Q: What does r2SCAN give for tetragonal CaLaNi₄Ge₄ in P4/mmm?
A: The intraband plasma frequency is 4.46 eV, the rms Fermi velocity ⟨v_F²⟩^(1/2) is 4.07 ×10⁵ m/s, the λ × ρ_0 is 11.5 ×10⁻¹⁶ Ω m², the min. plasma freq. is 4.44 eV, the largest intraband plasma frequency is 4.46 eV and the ρλ product along the best axis is 10.7 ×10⁻¹⁶ Ω m².

Task: estimate the r2SCAN result for monoclinic AgZn₃Al in Cm.
Answer: intraband plasma frequency 7.91 eV, rms Fermi velocity ⟨v_F²⟩^(1/2) 12.0 ×10⁵ m/s, λ × ρ_0 10.0 ×10⁻¹⁶ Ω m², min. plasma freq. 6.89 eV, largest intraband plasma frequency 8.54 eV and ρλ product along the best axis 8.69 ×10⁻¹⁶ Ω m²

Task: estimate the r2SCAN result for CeMnSi in P4/nmm.
Answer: intraband plasma frequency 1.45 eV, rms Fermi velocity ⟨v_F²⟩^(1/2) 2.34 ×10⁵ m/s, λ × ρ_0 57.9 ×10⁻¹⁶ Ω m², min. plasma freq. 1.09 eV, largest intraband plasma frequency 1.60 eV and ρλ product along the best axis 48.4 ×10⁻¹⁶ Ω m²

Task: estimate the r2SCAN result for rhombohedral Ba₆RhS in R3̄.
Answer: intraband plasma frequency 1.41 eV, rms Fermi velocity ⟨v_F²⟩^(1/2) 2.31 ×10⁵ m/s, λ × ρ_0 61.7 ×10⁻¹⁶ Ω m², min. plasma freq. 1.28 eV, largest intraband plasma frequency 1.47 eV and ρλ product along the best axis 54.9 ×10⁻¹⁶ Ω m²

Task: estimate the r2SCAN result for trigonal Sc₃AgGa₂ in P3̄m1.
Answer: intraband plasma frequency 2.58 eV, rms Fermi velocity ⟨v_F²⟩^(1/2) 2.86 ×10⁵ m/s, λ × ρ_0 23.2 ×10⁻¹⁶ Ω m², min. plasma freq. 2.38 eV, largest intraband plasma frequency 2.67 eV and ρλ product along the best axis 21.9 ×10⁻¹⁶ Ω m²

Task: estimate the r2SCAN result for orthorhombic CaLaRh₂Al in Imm2.
Answer: intraband plasma frequency 3.46 eV, rms Fermi velocity ⟨v_F²⟩^(1/2) 4.40 ×10⁵ m/s, λ × ρ_0 19.8 ×10⁻¹⁶ Ω m², min. plasma freq. 2.51 eV, largest intraband plasma frequency 4.53 eV and ρλ product along the best axis 12.1 ×10⁻¹⁶ Ω m²

Q: What does r2SCAN give for orthorhombic Sc₃Fe₄Si₄ in Immm?
A: The intraband plasma frequency is 1.93 eV, the rms Fermi velocity ⟨v_F²⟩^(1/2) is 1.82 ×10⁵ m/s, the λ × ρ_0 is 26.0 ×10⁻¹⁶ Ω m², the min. plasma freq. is 1.71 eV, the largest intraband plasma frequency is 2.29 eV and the ρλ product along the best axis is 18.8 ×10⁻¹⁶ Ω m².

Q: What does r2SCAN give for tetragonal Y₂Pd₄Ga₃Ge in P4̄m2?
A: The intraband plasma frequency is 4.08 eV, the rms Fermi velocity ⟨v_F²⟩^(1/2) is 4.81 ×10⁵ m/s, the λ × ρ_0 is 15.6 ×10⁻¹⁶ Ω m², the min. plasma freq. is 2.42 eV, the largest intraband plasma frequency is 4.69 eV and the ρλ product along the best axis is 11.6 ×10⁻¹⁶ Ω m².

Q: What does r²SCAN+rVV10 give for monoclinic TlSe₂Cl₆ in C2/c?
A: The intraband plasma frequency is 0.25 eV, the rms Fermi velocity ⟨v_F²⟩^(1/2) is 0.71 ×10⁵ m/s, the λ × ρ_0 is 621 ×10⁻¹⁶ Ω m², the min. plasma freq. is 0.13 eV, the largest intraband plasma frequency is 0.37 eV and the ρλ product along the best axis is 302 ×10⁻¹⁶ Ω m².

Q: What does r2SCAN give for CaIr2Ga2 in P4/nmm?
A: The intraband plasma frequency is 3.79 eV, the rms Fermi velocity ⟨v_F²⟩^(1/2) is 5.77 ×10⁵ m/s, the λ × ρ_0 is 20.3 ×10⁻¹⁶ Ω m², the min. plasma freq. is 2.42 eV, the largest intraband plasma frequency is 4.32 eV and the ρλ product along the best axis is 15.8 ×10⁻¹⁶ Ω m².

Task: estimate the r2SCAN result for hexagonal Y₃Mg₃Rh₂Ga in P6̄2m.
Answer: intraband plasma frequency 3.41 eV, rms Fermi velocity ⟨v_F²⟩^(1/2) 4.05 ×10⁵ m/s, λ × ρ_0 18.4 ×10⁻¹⁶ Ω m², min. plasma freq. 2.75 eV, largest intraband plasma frequency 4.44 eV and ρλ product along the best axis 10.4 ×10⁻¹⁶ Ω m²

Task: estimate the r2SCAN result for orthorhombic Sr₂IrZn in Amm2.
Answer: intraband plasma frequency 3.42 eV, rms Fermi velocity ⟨v_F²⟩^(1/2) 5.43 ×10⁵ m/s, λ × ρ_0 23.8 ×10⁻¹⁶ Ω m², min. plasma freq. 2.46 eV, largest intraband plasma frequency 4.39 eV and ρλ product along the best axis 15.2 ×10⁻¹⁶ Ω m²

Q: What does r2SCAN give for Fe2NiAl in P4/mmm?
A: The intraband plasma frequency is 4.56 eV, the rms Fermi velocity ⟨v_F²⟩^(1/2) is 3.61 ×10⁵ m/s, the λ × ρ_0 is 10.0 ×10⁻¹⁶ Ω m², the min. plasma freq. is 4.15 eV, the largest intraband plasma frequency is 4.75 eV and the ρλ product along the best axis is 9.16 ×10⁻¹⁶ Ω m².

Q: What does r²SCAN+rVV10 give for Y8SiTe4S3 in R-3m?
A: The intraband plasma frequency is 3.11 eV, the rms Fermi velocity ⟨v_F²⟩^(1/2) is 4.94 ×10⁵ m/s, the λ × ρ_0 is 27.1 ×10⁻¹⁶ Ω m², the min. plasma freq. is 2.06 eV, the largest intraband plasma frequency is 3.52 eV and the ρλ product along the best axis is 21.5 ×10⁻¹⁶ Ω m².

Task: estimate the r2SCAN result for orthorhombic FePt₆Cu₅ in Immm.
Answer: intraband plasma frequency 5.76 eV, rms Fermi velocity ⟨v_F²⟩^(1/2) 6.20 ×10⁵ m/s, λ × ρ_0 10.5 ×10⁻¹⁶ Ω m², min. plasma freq. 5.44 eV, largest intraband plasma frequency 6.16 eV and ρλ product along the best axis 9.08 ×10⁻¹⁶ Ω m²

Task: estimate the r2SCAN result for monoclinic Sr₄Pt₂Zn₃ in C2/m.
Answer: intraband plasma frequency 3.04 eV, rms Fermi velocity ⟨v_F²⟩^(1/2) 4.22 ×10⁵ m/s, λ × ρ_0 24.6 ×10⁻¹⁶ Ω m², min. plasma freq. 2.32 eV, largest intraband plasma frequency 3.38 eV and ρλ product along the best axis 20.8 ×10⁻¹⁶ Ω m²

Q: What does r2SCAN give for Y3CrGa3Ge2 in P-62m?
A: The intraband plasma frequency is 2.55 eV, the rms Fermi velocity ⟨v_F²⟩^(1/2) is 4.76 ×10⁵ m/s, the λ × ρ_0 is 37.5 ×10⁻¹⁶ Ω m², the min. plasma freq. is 2.36 eV, the largest intraband plasma frequency is 2.88 eV and the ρλ product along the best axis is 29.7 ×10⁻¹⁶ Ω m².

Task: estimate the r2SCAN result for monoclinic Ti₂Rh₃Ir₃ in Pm.
Answer: intraband plasma frequency 4.69 eV, rms Fermi velocity ⟨v_F²⟩^(1/2) 4.22 ×10⁵ m/s, λ × ρ_0 10.2 ×10⁻¹⁶ Ω m², min. plasma freq. 4.58 eV, largest intraband plasma frequency 4.81 eV and ρλ product along the best axis 9.83 ×10⁻¹⁶ Ω m²

Q: What does r2SCAN give for Zr6PdC4 in Cmcm?
A: The intraband plasma frequency is 2.66 eV, the rms Fermi velocity ⟨v_F²⟩^(1/2) is 3.53 ×10⁵ m/s, the λ × ρ_0 is 26.9 ×10⁻¹⁶ Ω m², the min. plasma freq. is 1.60 eV, the largest intraband plasma frequency is 3.48 eV and the ρλ product along the best axis is 16.1 ×10⁻¹⁶ Ω m².

Task: estimate the r2SCAN result for cubic Ti₆AuSn in Pm3̄.
Answer: intraband plasma frequency 1.78 eV, rms Fermi velocity ⟨v_F²⟩^(1/2) 1.89 ×10⁵ m/s and λ × ρ_0 33.4 ×10⁻¹⁶ Ω m²

Task: estimate the r²SCAN+rVV10 result for monoclinic La₆PSe₃S₂ in C2/m.
Answer: intraband plasma frequency 3.68 eV, rms Fermi velocity ⟨v_F²⟩^(1/2) 5.51 ×10⁵ m/s, λ × ρ_0 21.2 ×10⁻¹⁶ Ω m², min. plasma freq. 2.99 eV, largest intraband plasma frequency 4.03 eV and ρλ product along the best axis 18.6 ×10⁻¹⁶ Ω m²

Task: estimate the r2SCAN result for orthorhombic La₂NiN₃ in Immm.
Answer: intraband plasma frequency 2.07 eV, rms Fermi velocity ⟨v_F²⟩^(1/2) 3.25 ×10⁵ m/s, λ × ρ_0 38.7 ×10⁻¹⁶ Ω m², min. plasma freq. 0.98 eV, largest intraband plasma frequency 3.18 eV and ρλ product along the best axis 17.6 ×10⁻¹⁶ Ω m²

Task: estimate the r2SCAN result for orthorhombic V₆W₅Al in Immm.
Answer: intraband plasma frequency 4.06 eV, rms Fermi velocity ⟨v_F²⟩^(1/2) 3.61 ×10⁵ m/s, λ × ρ_0 11.6 ×10⁻¹⁶ Ω m², min. plasma freq. 3.70 eV, largest intraband plasma frequency 4.36 eV and ρλ product along the best axis 9.63 ×10⁻¹⁶ Ω m²

Q: What does r2SCAN give for hexagonal Hf₃Ti₃NiSb₂ in P6̄2m?
A: The intraband plasma frequency is 1.91 eV, the rms Fermi velocity ⟨v_F²⟩^(1/2) is 1.98 ×10⁵ m/s, the λ × ρ_0 is 29.9 ×10⁻¹⁶ Ω m², the min. plasma freq. is 1.49 eV, the largest intraband plasma frequency is 2.55 eV and the ρλ product along the best axis is 16.2 ×10⁻¹⁶ Ω m².

Task: estimate the r2SCAN result for orthorhombic La₂AgAu in Pmc2₁.
Answer: intraband plasma frequency 2.38 eV, rms Fermi velocity ⟨v_F²⟩^(1/2) 3.24 ×10⁵ m/s, λ × ρ_0 31.2 ×10⁻¹⁶ Ω m², min. plasma freq. 2.17 eV, largest intraband plasma frequency 2.49 eV and ρλ product along the best axis 28.9 ×10⁻¹⁶ Ω m²

Task: estimate the r2SCAN result for orthorhombic Ta₁₁W in Cmmm.
Answer: intraband plasma frequency 6.86 eV, rms Fermi velocity ⟨v_F²⟩^(1/2) 5.29 ×10⁵ m/s, λ × ρ_0 5.93 ×10⁻¹⁶ Ω m², min. plasma freq. 6.30 eV, largest intraband plasma frequency 7.77 eV and ρλ product along the best axis 4.59 ×10⁻¹⁶ Ω m²

Q: What does r2SCAN give for CePtGa in Pnma?
A: The intraband plasma frequency is 2.59 eV, the rms Fermi velocity ⟨v_F²⟩^(1/2) is 2.44 ×10⁵ m/s, the λ × ρ_0 is 22.4 ×10⁻¹⁶ Ω m², the min. plasma freq. is 2.34 eV, the largest intraband plasma frequency is 2.77 eV and the ρλ product along the best axis is 19.5 ×10⁻¹⁶ Ω m².

Q: What does r2SCAN give for hexagonal La₅Sn₃Br in P6₃/mcm?
A: The intraband plasma frequency is 1.43 eV, the rms Fermi velocity ⟨v_F²⟩^(1/2) is 2.42 ×10⁵ m/s, the λ × ρ_0 is 62.0 ×10⁻¹⁶ Ω m², the min. plasma freq. is 1.11 eV, the largest intraband plasma frequency is 1.93 eV and the ρλ product along the best axis is 35.2 ×10⁻¹⁶ Ω m².

Q: What does r2SCAN give for orthorhombic Hf₂Zr₃Al in Pmc2₁?
A: The intraband plasma frequency is 2.24 eV, the rms Fermi velocity ⟨v_F²⟩^(1/2) is 2.04 ×10⁵ m/s, the λ × ρ_0 is 21.4 ×10⁻¹⁶ Ω m², the min. plasma freq. is 2.02 eV, the largest intraband plasma frequency is 2.61 eV and the ρλ product along the best axis is 16.2 ×10⁻¹⁶ Ω m².

Q: What does r2SCAN give for orthorhombic SrCu₅Ga₇ in Imm2?
A: The intraband plasma frequency is 5.25 eV, the rms Fermi velocity ⟨v_F²⟩^(1/2) is 7.80 ×10⁵ m/s, the λ × ρ_0 is 14.9 ×10⁻¹⁶ Ω m², the min. plasma freq. is 5.08 eV, the largest intraband plasma frequency is 5.45 eV and the ρλ product along the best axis is 13.7 ×10⁻¹⁶ Ω m².

Q: What does r2SCAN give for monoclinic Ni₂PdPt₆ in C2/m?
A: The intraband plasma frequency is 6.03 eV, the rms Fermi velocity ⟨v_F²⟩^(1/2) is 5.10 ×10⁵ m/s, the λ × ρ_0 is 7.74 ×10⁻¹⁶ Ω m², the min. plasma freq. is 3.73 eV, the largest intraband plasma frequency is 7.34 eV and the ρλ product along the best axis is 5.36 ×10⁻¹⁶ Ω m².

Q: What does r2SCAN give for La2Pd4Zn3 in Cmce?
A: The intraband plasma frequency is 2.70 eV, the rms Fermi velocity ⟨v_F²⟩^(1/2) is 3.73 ×10⁵ m/s, the λ × ρ_0 is 27.2 ×10⁻¹⁶ Ω m², the min. plasma freq. is 2.35 eV, the largest intraband plasma frequency is 2.90 eV and the ρλ product along the best axis is 24.0 ×10⁻¹⁶ Ω m².